First-principles data

formula	case	method	remark	result
corundum (Al₂O₃)	diffusion of Al-site Si via Al vacancies, path: the lowest for long-range travel within one plane, charge -2	HSE06 hybrid DFT	not checked against measurements	lowest principal value of the saddle's elastic dipole less the ground state's orientation average (positive if it expands the crystal) -2.0 eV; middle principal value of the saddle's elastic dipole less the ground state's orientation average (positive if it expands the crystal) 10.1 eV; highest principal value of the saddle's elastic dipole less the ground state's orientation average (positive if it expands the crystal) 13.5 eV
scandium–thallium neutral-atom pair in isolation	lowest-lying state found, central collision (b = 0), energy in the centre-of-mass frame	scalar-relativistic CCSD(T)	not checked against measurements; lacks spin-orbit coupling, which matters here; less sure, as one determinant describes the pair poorly	distance of closest approach (at 3 eV) 2.063 Å
clean (110) surface of tungsten	HfCl4 adsorbed on a full inhibitor layer of 3-hexyne (bound by hexyne → C6H9* + ½ H2; 3.4 per nm²), slab cell with a surface area of 1.48 nm²	r²SCAN+rVV10	-	shortest distance from the molecule's Hf to an inhibitor's H 2.90 Å; height of the precursor's Hf above the undisturbed layer's top heavy atom 2.7 Å; net Bader charge of the adsorbed molecule -0.01 e
Si(100)-(2×1) with two H atoms per dimer, one at each end	C atom (in C2H6Al; bonded to 3 H and Al; one of 2 alike) of the adsorbed product of the step Si-H* + AlMe3 → Si-AlMe2* + CH4, surface coverage 0.85 nm⁻²	HSE06 ΔSCF on r²SCAN+rVV10 geometries	its lab check passed, but had no case like this; the product may have lower forms	core-level C 1s binding energy (from the vacuum level of the adsorbate-free surface, calibrated to one measured line) 288.55 eV